Computed values

[PBEsol (partly with r2SCAN force constants) + T-matrix and Boltzmann transport] ZnInGaO4 [R3m], Fe on In's site, ordered model, charge +2, 3 unpaired electrons, no free-carrier scattering, averaged over directions (remark: the same calculation in r2SCAN missed its lab check on dopants that give free carriers; the defect's scattering is probably a little low; leaves out scattering by the defect's spin or reorientation; the change in the bonds probably reaches beyond the atoms calculated; the real, disordered material conducts heat much less well): phononic thermal conductivity at room temperature with 1 × 10¹⁷ defects per cubic centimeter = 23.2 W/(m K), lattice thermal conductivity (LTC) with 1 × 10^18 defects/cm^3 at room temperature = 23.1 W/(m K), κL at room temperature with 1 × 10¹⁹ defects/cm³ = 22.4 W/(m K), lattice thermal conductivity at room temperature for a defect concentration of 1 × 10²⁰ cm⁻³ = 18.3 W/(m K), lattice thermal conductivity κL (300 K, 1e21 defects/cm³) = 10.1 W/(m K)
[r2SCAN] monoclinic zirconium oxide [P2_1/c, monoclinic], Ag(Zr) center, q = -1: q_Bader(O) at 2.0 Å from the defect centre (mean of 2 atoms, lower-valued of 2 distinct sets there) = -1.19 e, mean Bader charge on the 2 O atoms in the higher-valued of 2 groups at 2.0 Å from the defect centre = -1.12 e, mean QTAIM charge q(O) of 2 atoms 2.9 Å from the centre of the defect = -1.27 e, O Bader charge (one atom, 3.0 Å from the defect center) = -1.31 e, Zr Bader charge (one atom, 3.0 Å from the defect center) = 2.65 e, O Bader charge (one atom, 3.1 Å from the defect center) = -1.31 e
[HSE06 at r2SCAN's lattice] m-hafnium dioxide, (N(i) + H(i)) complex, q = 0, point group C1: H···A distance (A = nearest acceptor faced by the defect H, here O) = 1.826 angstrom, length of the defect's N-H bond = 1.014 angstrom
[HSE06 on r2SCAN geometries] Ge-doped 4H-SiC (P6₃mc, 3.0×10²¹ cm⁻³, 6.25% of Si sites substituted), ordered neutral h-site dopants, 4 C neighbors, undoped-host lattice (r2SCAN), site sym. 3m, w/o SOC (remark: this method missed its lab check; another form is close in energy, and other methods may prefer it; other states lie between the host-like edges): calculated shift in bandgap energy from the undoped to the doped crystal (host-like band edges) = 0.035 eV
[RPBE//r2SCAN+rVV10] CaF2(111) surface, ligand transfer F* + BCl3 → Cl* + BFCl2, which hands Cl to a top Ca atom (originally bonded to 7 F), A = 1.52 nm² per surface cell (remark: r2SCAN+rVV10 missed its lab check on barriers; a lower path may exist; the saddle may be that of another motion): activation energy from the adsorbed state = 0.18 eV, energy of the TS referenced to the separated reactants = 0.03 eV, reverse barrier from the adsorbed products = 0.33 eV, overall barrier including desorption (largest rise from any state to a later one) = 0.18 eV
[r2SCAN+rVV10] rutile TiO2 with 1 C for Ti in 8 formula units, stress-free, space group Cm, the ideal rutile cell's axes a ≤ b (remark: not checked against measurements): cell length a = 4.606 angstrom, lattice parameter b = 4.666 angstrom, lattice constant c = 2.927 angstrom, volume per formula unit = 31.45 Å3, largest absolute difference between a cell angle and 90° = 1.1 °
[LAK on r2SCAN geometries] Ga-Zn-O in the amorphous phase (Ga:Zn at. ratio 1:2), Zn atom (bonded to 4 O; 2.32 Å from the defect) at interstitial H (charge -1; as H on metal; nearest metals Ga at 1.5 Å, Zn at 2.2 Å, Zn at 2.3 Å, Zn at 2.9 Å and Zn at 3.4 Å) (remark: such values missed their lab check; a learned potential made the glass; usually not the lowest form at this charge; the sign means little, as η is near 1): ⁶⁷Zn NMR quadrupolar coupling parameter C_Q = 21.4 MHz
[ωB97M-V//r2SCAN+rVV10] otherwise H-covered Si(001)-2×1, reaction SiHCl3(g) → SiHCl2* + Cl* (dissociative adsorption) at the two atoms of one dimer (bare Ge and bare Ge), 2.36 nm² cell (remark: r2SCAN+rVV10 missed its lab check on barriers): activation energy from the adsorbed state = 0.46 eV, apparent barrier referenced to separated reactants = -0.06 eV, activation energy for the back reaction = 1.79 eV, max(Ej − Ei) over all states i and later states j of the reaction path = 0.46 eV